According to HSE06, Te on Si's site next to a vacancy of Si in diamond cubic Si [Fd-3m] (charge -1, spin 1/2, about Cs symmetry, nucleus: Si with 4 Si at 2.36 to 2.37 Å, 6.15 Å from the atom with the most spin, mean of 2 alike) (remark: the isotropic part lacks core polarization) has a ²⁹Si HFC Axx (principal value of smallest magnitude) of -7.59 MHz, a middle principal silicon-29 HFC value by magnitude of -7.87 MHz and a largest-magnitude principal value of the ²⁹Si hyperfine tensor of -12.9 MHz.